First-principles data

When MnFePtNi5 (Amm2) (under uniaxial strain of +1% in the [100] direction) is calculated with PET-OMat-S (machine-learned potential), the strain energy is 0.557 meV per atom and the uniaxial tensile stress (negative in compression) is 1.521 GPa.
We ran MACE-MPA-0 (machine-learned potential) on LaYTa2O8 (C2) ((001)-plane biaxial strain: +2%) and found that its strain energy is 5.475 meV per atom and its average in-plane normal stress (+ tensile, − compressive) is 2.942 GPa.
We ran SOGGA on TaAs (I4_1md) ([110]–[001] shear strain: +5.4%) and found that its strain energy is 14.02 meV per atom and its shear stress τ is 5.192 GPa.
When Ta2Co (I4/mcm) (-1.6% uniaxial strain along [001]) is calculated with GGA-PBEsol, the strain energy is 3.798 meV per atom and the uniaxial tensile stress (negative in compression) is -4.856 GPa.
We ran SevenNet-0 (machine-learned potential) on Y4RuNi3 (I4/mmm) ((001)-plane biaxial strain: -1.5%) and found that its strain energy is 3.785 meV per atom and its average in-plane normal stress (+ tensile, − compressive) is -2.029 GPa.
We ran GFN1-xTB (tight binding) on In8As7Sb (P-4m2) (+1.2% biaxial strain in the (001) plane) and found that its strain energy is 0.897 meV per atom and its average in-plane normal stress (+ tensile, − compressive) is 0.423 GPa.
We ran PET-MAD-S 1.6 (machine-learned potential) on ZrMoSn2S8 (C2/m) (under uniaxial strain of -1.2% in the [100] direction) and found that its strain energy is 0.768 meV per atom and its uniaxial tensile stress (negative in compression) is -0.875 GPa.
When CaCu6As2 (P4/mmm) ([110]–[001] shear strain: +3.38%) is calculated with CHGNet 0.3.0 (machine-learned potential) (remark: doubtful: it relaxed to a cell whose proportions differ from the given one's by over 8%), the strain energy is 1.691 meV per atom and the shear stress τ is 1.014 GPa.
When NaSrRhF6 (P312) ((0001)-plane biaxial strain: +0.8%) is calculated with r²SCAN, the strain energy is 0.272 meV per atom and the average in-plane normal stress (+ tensile, − compressive) is 0.459 GPa.
When BaMgCu2P2 (P-3m1) ((10-10)-plane biaxial strain: -3%) is calculated with SevenNet-0 (machine-learned potential), the strain energy is 9.113 meV per atom and the average in-plane normal stress (+ tensile, − compressive) is -2.428 GPa.
When 2H-CuGaO2 (P63/mmc) (-1% uniaxial strain along [0001]) is calculated with GGA-PBEsol, the strain energy is 1.518 meV per atom and the uniaxial tensile stress (negative in compression) is -4.300 GPa.
When WO3 (P4/nmm) (+0.75% shear strain between [001] and [100]) is calculated with GGA-PBEsol, the strain energy is 0.146 meV per atom and the shear stress τ is 0.450 GPa.
We ran r²SCAN on AlGaP2Te4Se4 (P1) (under uniaxial strain of -0.5% in the [100] direction) and found that its strain energy is 0.100 meV per atom and its uniaxial tensile stress (negative in compression) is -0.214 GPa.
We ran GGA-PBEsol on V7Rh (I4/mmm) (-3% equibiaxial strain in (001), other strain components zero) and found that its strain energy is 39.28 meV per atom and its average in-plane normal stress (+ tensile, − compressive) is -17.53 GPa.
We ran r²SCAN on SrMn2N3 (Cmcm) ((010)-plane biaxial strain: -2.25%) (remark: doubtful) and found that its strain energy is 3.707 meV per atom.
We ran BEEF-vdW on Nb3VSe10 (Pm) (+2% equibiaxial strain in (001), other strain components zero) and found that its strain energy is 5.056 meV per atom and its average in-plane normal stress (+ tensile, − compressive) is 1.411 GPa.
When ZrPtS4 (P2/m) (under uniaxial strain of -1% in the [001] direction) is calculated with PET-OMat-S+D3(BJ) (machine-learned potential), the strain energy is 0.609 meV per atom and the uniaxial tensile stress (negative in compression) is -1.004 GPa.
When orthorhombic inverse perovskite Ca3SiO (Pnma) (+1% equibiaxial strain in (010), other strain components zero) is calculated with r²SCAN, the strain energy is 1.849 meV per atom and the average in-plane normal stress (+ tensile, − compressive) is 1.557 GPa.
We ran SevenNet-l3i5 (machine-learned potential) on Ti2FeAuCo2Al2 (P-4m2) ((001)-plane biaxial strain: +1.5%) (remark: doubtful: it relaxed to a cell whose proportions differ from the given one's by over 8%) and found that its strain energy is 2.563 meV per atom and its average in-plane normal stress (+ tensile, − compressive) is 2.128 GPa.
When Ca3Au2AgTl3 (P-62m) (-1.5% biaxial strain in the (0001) plane) is calculated with MACE-MPA-0 (machine-learned potential), the strain energy is 1.623 meV per atom and the average in-plane normal stress (+ tensile, − compressive) is -0.669 GPa.
We ran PET-OMat-S (machine-learned potential) on Ti9O17 (P-1) ((010)-plane biaxial strain: -1%) and found that its strain energy is 2.234 meV per atom and its average in-plane normal stress (+ tensile, − compressive) is -3.363 GPa.
When Mg2Ge (Pnma) (+1.6% biaxial strain in the (001) plane, other dimensions held) is calculated with CHGNet 0.3.0 (machine-learned potential), the strain energy is 3.269 meV per atom and the average in-plane normal stress (+ tensile, − compressive) is 1.579 GPa.
When VNiSi (Pnma) (-3% equibiaxial strain in (010), other strain components zero) is calculated with r²SCAN (remark: doubtful), the strain energy is 33.65 meV per atom.
We ran r²SCAN on Mg3ZnPb2S4Se2 (P1) ((001)-plane biaxial strain: +1.5%) and found that its strain energy is 1.898 meV per atom and its average in-plane normal stress (+ tensile, − compressive) is 0.816 GPa.
We ran LDA+SOC on Rb2PdH6 (Fm-3m) ((001)-plane biaxial strain: -0.5%) and found that its strain energy is 0.071 meV per atom and its average in-plane normal stress (+ tensile, − compressive) is -0.146 GPa.
When TiIrCu4 (F-43m) (+2.4% equibiaxial strain in (001), other strain components zero) is calculated with r²SCAN (remark: doubtful), the strain energy is 19.25 meV per atom.
We ran PET-OMAD-S (machine-learned potential) on Zr3Rh2PdAlIn2 (Amm2) (+2% biaxial strain in the (001) plane) and found that its strain energy is 7.504 meV per atom and its average in-plane normal stress (+ tensile, − compressive) is 3.249 GPa.
When TiCo5Al4 (P4/mmm) (+1% uniaxial strain along [110]) is calculated with SevenNet-l3i5 (machine-learned potential), the strain energy is 0.729 meV per atom and the uniaxial tensile stress (negative in compression) is 1.947 GPa.
We ran MACE-MPA-0 (machine-learned potential) on CaCuO2 (Cmmm) (+3% biaxial strain in the (010) plane) and found that its strain energy is 17.71 meV per atom and its average in-plane normal stress (+ tensile, − compressive) is 7.351 GPa.
When SrAg2SnS4 (I222) (under uniaxial strain of -1.6% in the [010] direction) is calculated with PET-OMAD-S+D3(BJ) (machine-learned potential), the strain energy is 0.662 meV per atom and the uniaxial tensile stress (negative in compression) is -0.613 GPa.
When C4H11NO2S (Pmn21) (+2.25% shear strain between [100] and [001]) is calculated with CHGNet 0.3.0+D3(BJ) (machine-learned potential), the strain energy is 0.137 meV per atom and the shear stress τ is 0.274 GPa.
We ran r²SCAN on Ca2GeS4 (P21/m) (-1.2% uniaxial strain along [001]) and found that its strain energy is 0.835 meV per atom and its uniaxial tensile stress (negative in compression) is -0.897 GPa.